crystal & case & method & remark & ΔEB(Zn 2p3/2) relative to the substrate line [eV] \\
\hline
hydroxylated wurtzite ZnO(0001) (5.6 bridging OH/nm²) & surface Zn atom (bonded to 4 O; 1.3 Å below the adsorbate-free surface's top heavy atom; one of 3 alike) beside intact adsorbed Mo(CO)6, θ = 0.92 nm⁻² & PBEsol ΔSCF on r2SCAN+rVV10 geometries & its lab check passed, but had no case like this; the slab has an unscreened polarization field; the slab's own field lowers the top's lines by roughly 0.2 eV against the substrate's; a bond of the surface opens & 0.32 \\